DFT results

Within PET-OMat-S (machine-learned potential), Ba2Sr2SnS5 (space group Cm) is found to have a volume of 30 Å³ per atom. PtNaRbC6N6 (space group P312) was studied in HSE06, where its theoretical band gap equals 7.1 eV. HfTiTeS2Se (space group P1) was studied in rev-vdW-DF2, where its volume equals 24 Å³ per atom. Within r2SCAN, a neutral Mg vacancy in MgS (space group F-43m) (54-atom cell) is found to have a mean outward shift of the defect site's first shell of neighbours of 0.109 Å and a largest shift of a host atom of 0.109 Å. A (101) film of Ti3MoCo2 (about 9 Å thick ({310} on the underlying cubic axes), with Rh for the outermost Co) was studied in PBEsol, where its work function equals 4.2 eV. the calcium yttrium selenide Ca4YSe5 (space group I4/m) was studied in PBEsol, where its volume equals 25 Å³ per atom. A neutral O vacancy in a sheet of ScOBr (24-atom cell) was studied in r2SCAN, where its theoretical widest gap near the Fermi level equals 2.128 eV and its theoretical gap between filled and empty levels equals 1.454 eV. Within PET-MAD-S 1.6 (machine-learned potential), the tantalum vanadium boride TaV3B4 (space group Cm) is found to have a formation energy of -0.9 eV per atom. Al on the Zn site in calcium nickel zinc antimonide Ca3Ni2Zn2Sb4 (space group P-3m1) (substitution level 1/6) was studied in PBEsol, where its density of states within about 0.4 eV of the Fermi level equals 0.472 states/eV per atom. A (010)-oriented surface of zirconium titanium niobium nitride ZrTiNbN3 (space group C2/c) (9.3 Å slab) was studied in PBEsol, where its density of states within about 0.2 eV of the Fermi level equals 0.451 states/eV per atom. Mg on the In site in LaNi2In intermetallic (space group Pmma) (substitution level 1/8) was studied in r2SCAN, where its density of states within about 0.4 eV of the Fermi level equals 0.654 states/eV per atom. A neutral Ge vacancy (site 5 of 5) in SnGe9 (space group Imm2) (30-atom cell) was studied in r2SCAN, where its mean outward shift of the defect site's first shell of neighbours equals -0.239 Å and its largest shift of a host atom equals 0.337 Å. Within SCAN, GeSi6C (space group Pmm2) is found to have a density of states within about 0.4 eV of the Fermi level of 0.056 states/eV per atom. Ta on the Ti site (site 1 of 3) in Ti5Co3 intermetallic (space group P4/mmm) (substitution level 1/20) was studied in PBEsol, where its density of states within about 0.4 eV of the Fermi level equals 1.009 states/eV per atom, its spin polarisation near the Fermi level equals 0.41 %, its net spin moment of the cell equals 2.466 μB and its largest spin moment on one atom equals 0.465 μB. Within r2SCAN, Hf on the Ta site (site 3 of 3) in Ta5W4Mo intermetallic (space group P4/mmm) (substitution level 1/20) is found to have a lattice constant a of 3.228 Å, a lattice constant c of 16.15 Å, a mean distance from the doped site to its 8 nearest neighbours of 2.824 Å and a change in volume per atom of 0.392 %. Within HSE06, Ta3Mo (space group P21/m) (remark: doubtful: it includes the strain energy of another functional's geometry) is found to have a formation energy of -0.1 eV per atom. Within LDA, the platinum tin vanadium selenide PtSn2V2Se10 (space group Cm) is found to have a density of states within about 0.4 eV of the Fermi level of 0.601 states/eV per atom, a spin polarisation near the Fermi level of 45.11 % and a largest spin moment on one atom of 1.016 μB. Neutral Pd on the Zr site (12-fold site) in zirconium palladium telluride Zr6PdTe2 (space group P31m) (supercell size: 27 atoms) was studied in HSE06, where its density of states within about 0.4 eV of the Fermi level equals 0.524 states/eV per atom. Within HSE06+D3(BJ), an ultrathin sheet of silver(II) hexafluoroantimonate (AgSb2F12) (space group P-1) (2-layer-thick film) is found to have a theoretical band gap of 0.0 eV. Within r²SCAN+rVV10, InGaS2 (space group P21/m) is found to have a formation energy of -0.6 eV per atom. Within BEEF-vdW, Pd on the Au site in nickel gold arsenide NiAu3As8 (space group R-3) (x_Pd = 16.7%) is found to have a density of states within about 0.4 eV of the Fermi level of 0.403 states/eV per atom. A (100)-oriented surface of potassium sodium niobium selenide K2NaNbSe4 (space group I-42m) (12.0 Å slab) was studied in r2SCAN, where its electron affinity equals 3.9 eV. Tl on the Cd site in cadmium indate (CdIn2O4) (space group I41/amd) (substitution level 1/4) was studied in DD-r²SCANH, where its theoretical widest gap near the Fermi level equals 1.575 eV and its theoretical gap between filled and empty levels equals 0.000 eV. NiCu3Sr4Ge2Si2 (space group Fmm2) was studied in PBEsol, where its density of states within about 0.4 eV of the Fermi level equals 0.575 states/eV per atom. Within r2SCAN, a neutral N vacancy (site 4 of 4) in NbTi5C2N4 (space group P3m1) (supercell size: 48 atoms) (remark: doubtful: the cells may differ in a second way, such as a distortion that only some of them made, so their differences needn't come from the stated change) is found to have a density of states within about 0.4 eV of the Fermi level of 0.326 states/eV per atom. Within BLYP, In5As3PSb (space group P1) (remark: doubtful: it includes the strain energy of another functional's geometry) is found to have an energy of mixing from In5As4Sb and In5P4Sb in the I-4 structure of 1.729 meV/atom. Within MS-PBEl, In on the Zn site in magnesium mercury zinc telluride Mg2HgZnTe4 (space group P-4m2) (substitution level 1/4) (remark: doubtful: it includes the strain energy of another functional's geometry) is found to have a substitution energy of 0.6 eV. Within HSE06, a (110) slab of Hf3SiN (around 10 Å in thickness, indices relative to the ordered structure's axes, outermost Hf exchanged for Zr) is found to have a density of states within about 0.2 eV of the Fermi level of 0.510 states/eV per atom. Within MVS, PtB (space group Fmmm) is found to have a density of states within about 0.4 eV of the Fermi level of 0.117 states/eV per atom. Within HSE06, a (110)-oriented surface of bismuth indium selenide Bi3InSe6 (space group Cmc21) (8.9 Å slab) is found to have an electron affinity of 4.1 eV. Within EAM (force field), a (11-20)-oriented surface of Fe2Co3Pd3 intermetallic (space group P3m1) (5.3 Å slab) is found to have a surface energy of 1.9 J/m². Vanadium on the Co site in CoPt3 intermetallic (space group Pm-3m) (substitution level 1/8) was studied in PBEsol+SOC, where its density of states within about 0.4 eV of the Fermi level equals 1.333 states/eV per atom, its net spin moment of the cell equals 18.04 μB, its largest spin moment on one atom equals 1.909 μB and its largest orbital moment on one atom, in size equals 0.060 μB.